PBEsol predicts that Cr2LiIO6 (R3) has an energy of formation of -1.5 eV per atom.
optB88-vdW predicts that Ti4P5 (I4/m) (remark: doubtful: it includes the strain energy of another functional's geometry) has an energy of formation of -1.0 eV per atom.
LDA gives ZrZnCu2Se4 (I-42m) (remark: doubtful: it includes the strain energy of another functional's geometry) an energy of formation of -0.6 eV per atom.
optB86b-vdW gives Ag3Au8 (C2/m) (remark: doubtful: it includes the strain energy of another functional's geometry) an energy of formation of 0.0 eV per atom.
r²SCAN predicts that LaAg2Ga2 (I4/mmm) has an energy of formation of -0.5 eV per atom.
r²SCAN gives BiCuRb5P (R3m) an energy of formation of -0.4 eV per atom.
r²SCAN gives VZr3C3N (R3m) an energy of formation of -1.1 eV per atom.
r²SCAN predicts that PbInIO6 (P312) has an energy of formation of -1.1 eV per atom.
PBEsol predicts that WYP3 (Cmcm) has an energy of formation of -0.3 eV per atom.
PBEsol predicts that Zn4Hg2SeTe5 (P3m1) has an energy of formation of -0.3 eV per atom.
r²SCAN predicts that ordered AuAl0.5Ga0.5S0.5Se1.5 (P1) has an energy of formation of -0.6 eV per atom.
vdW-DF2 predicts that ordered CaHf0.5Ti0.5O3 (I4/m) has an energy of formation of -3.6 eV per atom.
rev-vdW-DF2 predicts that ordered In2S2Te0.5Se0.5 (Cm) has an energy of formation of -0.5 eV per atom.
HSE06 predicts that Li4BaP2 (R-3m) has an energy of formation of -0.9 eV per atom.
HSE06 gives SrB2S4 (R-3) an energy of formation of -1.0 eV per atom.
r²SCAN gives BiAg2Pd5 (I4/mmm) an energy of formation of -0.2 eV per atom.
PBE+U predicts that Li2Co2TeO6 (C2/m) has an energy of formation of -1.7 eV per atom.
r²SCAN gives MnMg6As2 (P-62m) an energy of formation of -0.2 eV per atom.
HSE06 predicts that NaScPb2O6 (R3) has an energy of formation of -1.7 eV per atom.
HSE06 gives HfRu2Ge2 (I4/mmm) (remark: doubtful: it includes the strain energy of another functional's geometry) an energy of formation of -0.5 eV per atom.
HSE06 gives Al3Ga4Sb4As3 (Imm2) (remark: doubtful: it includes the strain energy of another functional's geometry) an energy of formation of -0.3 eV per atom.
LDA gives Cu3Au4Pt (Pmmm) (remark: doubtful: it includes the strain energy of another functional's geometry) an energy of formation of 0.0 eV per atom.
PBEsol gives TiZrSi3 (Cmmm) an energy of formation of -0.4 eV per atom.
SCAN predicts that Cd2BeSSe2 (Cm) (remark: doubtful: it includes the strain energy of another functional's geometry) has an energy of formation of -0.8 eV per atom.
HSE06+D3(BJ) predicts that C20H28Cl2O4 (P2_1/c) has an energy of formation of -0.3 eV per atom.
TM predicts that MgLa2TiO6 (R-3) has an energy of formation of -3.4 eV per atom.
PBEsol predicts that Al2Mg3S6 (R3) has an energy of formation of -1.2 eV per atom.
HSE06 gives SrGeSb2O8 (C2/m) (remark: doubtful: it includes the strain energy of another functional's geometry) an energy of formation of -1.6 eV per atom.
WC predicts that Ni2PtMn (P4/mmm) (remark: doubtful: it includes the strain energy of another functional's geometry) has an energy of formation of -0.2 eV per atom.
SG4 gives AlGaSrSe4 (P4/nbm) an energy of formation of -1.1 eV per atom.
optB86b-vdW gives SnTaZrTe6 (Cm) (remark: doubtful: it includes the strain energy of another functional's geometry) an energy of formation of -0.4 eV per atom.
PBEsol predicts that RbSrCl3 (P4/mbm) has an energy of formation of -2.3 eV per atom.